Calculated properties

* zirconium trialuminide (Al3Zr) (space group I4/mmm), unsupported Ø 0.96 nm nanowire with [110] axial orientation, made, D023, Al18Zr6 per 24-atom repeat: PBEsol on rescaled r²SCAN geometries (remark: functionals differ widely on its moments) highest atom-resolved magnetic moment 0.00 μB